Computed values

Task: estimate the rev-vdW-DF2 result for adsorbed B2 on Ir(111).
Answer: shortest B–Ir bond length between adsorbate and surface 2.00 Å and intra-adsorbate B–B bond length 1.68 Å